{"formula": "gadolinium gallium oxide Gd3GaO6", "sg": "Cmc21, No. 36", "case": "neutral Ga-site vacancy, Ga-rich growth conditions", "xc": "r2SCAN", "defect formation energy [eV]": 8.35}